Within TASK, neutral Au_Pd in MgPd2Au5 (Pbam) (calculated in a cell of 32 atoms) is found to have a density of states within about 0.4 eV of the Fermi level of 0.235 states/eV per atom.

The (110) surface of K2LiInAs2 (Cmce) (14.8 Å film) was studied in HSE, where its electron affinity equals 2.61 eV.

Within r²SCAN+rVV10, a sheet of FePbO3 (R-3) (1 layer) is found to have a mean distance to the nearest neighbour of 1.978 Å, a height between the outermost atoms of 4.464 Å and a lattice constant a of 5.051 Å.

Neutral La_i in La2Ta2O5Se2 (I4/mmm) (calculated in a cell of 33 atoms) was studied in vdW-DF3-opt2 (remark: doubtful: the average over energy may be far from the value at the Fermi level itself, and can even change the other way), where its density of states within about 0.4 eV of the Fermi level equals 0.353 states/eV per atom.

Ni substituting for Fe in FeGe2 (I4/mcm) (1 in 8) was studied in HSE (remark: doubtful), where its substitution energy equals -0.17 eV.

ordered MgS0.8Se0.2 (I4/mmm) was studied in PET-OMat-S (machine-learned potential), where its shear modulus (Hill average) equals 48.95 GPa, its Young's modulus (Hill average) equals 119.6 GPa, its elastic constant C11 equals 138.2 GPa, its elastic constant C12 equals 36.15 GPa, its elastic constant C13 equals 40.61 GPa and its elastic constant C33 equals 133.8 GPa.

Sn substituting for In (next to 3 Cu, 3 In and 8 Ni) in Ni5Cu3In4 (P3m1) (1 in 12) was studied in r²SCAN+SOC (remark: doubtful: it includes the strain energy of another functional's geometry), where its substitution energy equals 0.05 eV.

Within GGA-PBEsol, a (001) surface slab of Ti2Rh3 (thickness of about 8 Å, with substitution of the outermost Rh by Co) is found to have a density of states within about 0.2 eV of the Fermi level of 0.772 states/eV per atom, a spin polarisation near the Fermi level of 42.65 % and a largest spin moment on one atom of 0.553 μB.

A freestanding sheet of Hf3Zr2SSe9 (Cm) (2L) was studied in r²SCAN+D3(BJ), where its electron affinity equals 5.11 eV.

Within r²SCAN, the ordered MgSe0.5Te0.5(110) surface (I-42d) (t_film = 4.4 Å) is found to have a surface energy of 0.38 J/m².

Nb substituting for Al in ZnAl2O4 spinel (Fd-3m) (1 in 8) was studied in GGA-PBEsol, where its net spin moment of the cell equals 1.984 μB and its largest spin moment on one atom equals 1.385 μB.

Within DFT-LDA, neutral V_Ca in Ca2Zn2In (P4/mbm) (calculated in a cell of 30 atoms) is found to have a density of states within about 0.4 eV of the Fermi level of 0.590 states/eV per atom.

K5CoSeO2 (P4/mmm) was studied in r²SCAN50, where its calculated gap between filled and empty levels equals 4.005 eV and its largest spin moment on one atom equals 2.070 μB.

the SrRuSi2(100) surface (P2_1/m) (t_film = 9.0 Å) was studied in r²SCAN, where its mean distance to the nearest neighbour equals 2.548 Å, its distance between the film's outermost nuclei equals 8.014 Å and its shortest distance between two atoms equals 2.264 Å.

Cu_Ag in Nb2MoRu4Ag (P4/mmm) (1 out of 4) was studied in GGA-PBEsol, where its substitution energy equals -0.65 eV.

Within GGA-PBEsol, MgAg2GeO4 (I-4) (remark: doubtful: the cell is unstable against strain in DFT) is found to have an elastic constant C11 of 94.01 GPa, an elastic constant C12 of 138.7 GPa, an elastic constant C13 of 92.81 GPa, an elastic constant C33 of 111.7 GPa and an elastic constant C44 of -22.20 GPa.

Within MACE-MPA-0 (machine-learned potential), PdPt3Si4 (Pm) is found to have a volume of 15.1 Å³ per atom.

Within AK13, Ge substituting for P (site 1 of 2) in Sr3Al2P4 (C2/c) (1 in 16) is found to have a net spin moment of the cell of 0.996 μB and a largest spin moment on one atom of 0.277 μB.

Zn8S6TeSe (Pm) was studied in HSE, where its median energy of the optical transitions equals 6.888 eV.

Cu_Zn in TiAu3Zn2 (P4/mmm) (1 out of 8) was studied in DFT-LDA (remark: doubtful: it includes the strain energy of another functional's geometry), where its substitution energy equals 0.36 eV.

A neutral Te vacancy (next to 1 Bi, 3 In and 2 Sb) in In2BiSbTe4 (P2/m) (32-atom cell, from the pure elements) was studied in HSE (remark: doubtful: it includes the strain energy of another functional's geometry), where its defect formation energy equals 1.06 eV.

Within GGA-PBEsol, Co_Pt in Fe2Pt (Fd-3m) (1 out of 8) is found to have a density of states within about 0.4 eV of the Fermi level of 0.896 states/eV per atom, a spin polarisation near the Fermi level of -1.45 %, a net spin moment of the cell of 39.81 μB and a largest spin moment on one atom of 2.238 μB.

Within HSE, the Y4CTe2(001) surface (C2/m) (t_film = 21.8 Å) is found to have a density of states within about 0.2 eV of the Fermi level of 0.396 states/eV per atom.

TaPd6Zn (P4/mmm) was studied in HSE, where its density of states within about 0.4 eV of the Fermi level equals 0.282 states/eV per atom.